At the LDA level, ZrMoTiTe6 in No. 146 (remark: doubtful) shows a ΔH_f of -0.55 eV atom⁻¹.
According to PBEsol, CsRbK4Te2H2 in I4/mmm (-1.5% uniaxial strain along [110]) has a strain energy per atom of 0.658 meV per atom and a σ_uniaxial (tensile > 0) of -0.440 GPa.
According to LDA, BaPb3Sb2O in I4mm has a volume per atom of 28.2 Å3/atom.
At the r2SCAN+SOC level, HfNi5 in Cmmm shows a computed energy gap of 0.00 eV.